wurtzite-structure GaN with an overall cation-site Sc fraction of 50% and the dopants placed only in every other basal plane (Ga$_{24}$Sc$_{24}$N$_{48}$ supercell, zero stress) was studied in HSE (remark: not checked against measurements), where its electromechanical coupling kt² equals 9.1 %.
rutile TiO2 with 4 Hf for Ti in 8 formula units (one quasi-random cell, stress-free, space group Cm, the ideal rutile cell's axes a ≤ b) was studied in DFT-LDA (remark: not checked against measurements; undoped rutile TiO2 comes out much too soft; includes local shifts around the defects), where its mean polar displacement of Ti along a equals 0.062 Å, its mean polar displacement of Ti along b equals 0.062 Å and its mean polar displacement of Ti along c equals 0.009 Å.
Within PBEsol (partly with r²SCAN force constants) + T-matrix and Boltzmann transport, H on the O site in β-Ga$_{2}$O$_{3}$ (three-coordinate oxygen site (two Ga_tet neighbors), defect charge +1, electron–phonon scattering not included, 1 × 10²⁰ defects per cm³) (remark: the same calculation in r2SCAN missed its lab check on dopants that give free carriers; the defect's scattering is probably a little low) is found to have a mean phonon-defect scattering rate from the force-constant change alone (1.5 THz) of 1.0 ns⁻¹, a mean phonon-defect scattering rate from the force-constant change alone (2 THz) of 3.7 ns⁻¹, a mean phonon-defect scattering rate from the force-constant change alone (3 THz) of 62 ns⁻¹, a mean phonon-defect scattering rate from the force-constant change alone (4 THz) of 44 ns⁻¹ and a mean phonon-defect scattering rate from the force-constant change alone (6 THz) of 62 ns⁻¹.
Within r²SCAN+rVV10, the pristine monoclinic ZrO$_{2}$(-111) slab after swapping 5.3 O atoms per nm² for 2 Cl atoms each (cell area 1.33 nm²) (remark: a rebuilt layer, which a real surface needn't reach; from a provisional projection) is found to have a mean Cl-Zr ICOHP (added Cl bonded to 2 Zr) of -3.21 eV and a mean Cl-Zr bond order ICOBI (added Cl bonded to 2 Zr) of 0.51.
Within ωB97M-V//ωB97X-D3(BJ), the AlClBr⁺ + Cl + 2e⁻ channel in electron ionization of gaseous AlCl₂Br (remark: not checked against measurements) is found to have a thermochemical threshold energy at 0 K of 12.58 eV.
An O atom (bonded to 3 In; 1.82 Å from the defect) at an O vacancy holding two H (charge +2; as one H on metal and a hydroxyl; the missing O was bonded to 3 In and 1 Ga; nearest metals Ga at 1.9 Å, In at 2.3 Å, In at 2.4 Å, In at 2.6 Å and In at 3.5 Å) in amorphous InGaZnO4 of low density (5.53 g/cm³) was studied in HSE06 on r²SCAN geometries (remark: such values missed their lab check; a learned potential made the glass; includes a lasting rearrangement of the glass; the sign means little, as η is near 1), where its quadrupole coupling C_Q of ¹⁷O equals 3.94 MHz.
Within a collision-limit estimate on r²SCAN-D4//PBE0-D3(BJ), the gas-phase reaction [ZrF4]2 → 2 ZrF4 (remark: not checked against measurements) is found to have a log10 of an upper bound on the high-pressure rate constant in s⁻¹ (200 °C) of 6.9, a log10 of an upper bound on the high-pressure rate constant in s⁻¹ (300 °C) of 8.8 and a log10 of an upper bound on the high-pressure rate constant in s⁻¹ (400 °C) of 10.1.
Within transition-state theory on optB88-vdW//r²SCAN+rVV10, the reaction SiMe3Cl → SiMe3* + Cl* (SiMe3Cl = chlorotrimethylsilane) on clean TiN(100) surface (1.16 nm² surface unit cell, gas-phase pressure of 10 Pa) (remark: r2SCAN+rVV10 missed its lab check on sticking probabilities; its electronic state is in doubt; the product can fall back, so it assumes a further step that takes 1 s) is found to have a log10 of the net rate per site in s⁻¹, ignoring competing reactions (150 °C) of -2.6, a log10 of the net rate per site in s⁻¹, ignoring competing reactions (250 °C) of -4.2, a log10 of the net rate per site in s⁻¹, ignoring competing reactions (350 °C) of -5.4 and a log10 of the net rate per site in s⁻¹, ignoring competing reactions (450 °C) of -6.4.
the surface reaction CNH_ads → NH_ads + C$_{ads}$ at the Al/Ir-terminated (110) surface of IrAl was studied in harmonic transition-state theory on optB88-vdW//rev-vdW-DF2 (remark: the same calculation in rev-vdW-DF2 missed its lab check on barriers), where its log10 of the forward rate constant in s⁻¹ (200 °C) equals -9.8, its log10 of the forward rate constant in s⁻¹ (300 °C) equals -6.1, its log10 of the forward rate constant in s⁻¹ (400 °C) equals -3.5 and its log10 of the backward rate constant in s⁻¹ (300 °C, per site at unit coverages) equals 2.2.
Cr on the Mo site in 2H-MoSe$_{2}$ (dopant-favourable growth limit, (Δμ_Cr, Δμ_Mo) = (-2.11, -2.27) eV with respect to the elements) was studied in r²SCAN+rVV10 with HSE06 band edges (remark: the defect may not keep this charge in a larger cell; not checked against measurements), where its formation energy with Fermi level at valence band top (charge -2) equals 3.59 eV.
CH$_{3}$N(ads) → CH$_{3}$(ads) + N(ads) on Si-terminated Mo$_{5}$Si$_{3}$(110) was studied in rev-vdW-DF2 (remark: this method missed its lab check), where its activation barrier from the adsorbed reactant equals 2.26 eV.
The reaction Al* + 3 F* + Ga(NMe2)3(g) → AlF2(NMe2)(g) + GaF(NMe2)2(g) at the added Al atom (originally bonded to 5 F) on defective α-AlF$_{3}$(01-12) surface with one AlF$_{3}$ added as an ad-unit (cell area 1.92 nm²) was studied in rev-vdW-DF2//r²SCAN+rVV10 (remark: r2SCAN+rVV10 missed its lab check on which materials etch), where its overall reaction energy per atom removed equals 3.00 eV.